Simulation summary

r²SCAN run on L12 Zr₃Al, helium interstitial finished: He–host binding energy for a single guest atom = -2.86 eV, excess volume of the cell with one added He atom over the pristine cell = 9.0 Å^3, change in the cell's net magnetic moment due to a single helium interstitial = 0.00 μ_B
r²SCAN run on Ti₃Ge [#82], helium interstitial finished: He–host binding energy for a single guest atom = -1.63 eV, excess volume of the cell with one added He atom over the pristine cell = 3.2 Å^3, change in the cell's net magnetic moment due to a single helium interstitial = 0.00 μ_B
r²SCAN run on Nb₄VSi₃ [#162], helium interstitial finished: He–host binding energy for a single guest atom = -2.28 eV, excess volume of the cell with one added He atom over the pristine cell = 4.3 Å^3, change in the cell's net magnetic moment due to a single helium interstitial = 0.00 μ_B
LDA run on Zr₂AlGe [#38], helium interstitial finished: He–host binding energy for a single guest atom = -2.20 eV, excess volume of the cell with one added He atom over the pristine cell = 3.6 Å^3, change in the cell's net magnetic moment due to a single helium interstitial = 0.00 μ_B